Calculated properties

Calculations on cubic Au-Cu compound Au3Cu (space group Pm-3m, cubic) (biaxial ε_∥ = -1%, (110) plane) with r2SCAN (remark: doubtful) yield a mean density of states in a window of roughly ±0.2 eV centred on E_F of 0.308 states/eV per atom and an average Fermi velocity of 9.001 10⁵ m/s.